* F$_2$ adsorbed at the bare (110) facet of RuAl, coverage 1.00 per nm², reacted: split into 2 × F (on Al and Ru), 1 F-F bond opened: RPBE shortest F(adsorbate)-Al(surface) bond length 1.77 Å
* atomic F adsorbed on Al-terminated θ-CuAl2(001) precovered with 10.9 F per nm², 1.46 nm² surface supercell: rev-vdW-DF2 (remark: the surface itself rearranges; the layer has a lower arrangement that the search missed; the search may have missed a lower arrangement of the layer; may include a further rebuilding of the surface) shortest adsorbate-to-substrate F–Al bond distance 1.80 Å